Simulation summary

| Compound | Symmetry | Case | Functional | Result |
|---|---|---|---|---|
| KMgCdInSe2S2 | C2 | - | hybrid DFT (HSE06) | volume 28.6 Å³/atom |
| tetragonal BaScSiF | No. 129 | +0.75% biaxial strain in the (100) plane | GW (G0W0@r²SCAN) | calculated band gap 1.69 eV |
| orthorhombic YPd | No. 63 | - | DFT (r2SCAN) | volume 22.3 Å³/atom |
| Sc2Pd2Zn | Immm | - | MACE-MPA-0 (machine-learned potential) | bulk modulus 89 GPa |
| tetragonal Mg3YAu4 | No. 123 | - | OFR2 | density of states within about 0.2 eV of the Fermi level 0.411 states/eV per atom |
| tetragonal TaWMo3 | No. 107 | - | DFT (r2SCAN) | formation energy -0.12 eV/atom |
| Pd9Cd2In | P-3m1 | - | optPBE-vdW | calculated band gap 0.00 eV |
| tetragonal WZnAl2 | No. 119 | - | LDA+SOC | volume 14.0 Å³/atom |
| orthorhombic GaAl3P3N | No. 38 | - | hybrid DFT (HSE06) | calculated band gap 0.30 eV |
| LaPdAs | P63/mmc | - | DFT (r2SCAN) | lattice constant a 4.407 Å; lattice constant c 8.006 Å; density 7.898 g/cm³; mean distance to the nearest neighbour 2.775 Å |
| tetragonal TeO2F2 | No. 123 | - | rVV10 | density of states within about 0.4 eV of the Fermi level 0.096 states/eV per atom; highest zone-centre vibration of the computed cell 862.4 cm⁻¹ |
| tetragonal Al2SiTe | No. 122 | +2.25% shear strain between [001] and [100] | DFT (PBEsol) | energy relative to the unstrained cell 1.517 meV/atom; shear stress 0.826 GPa |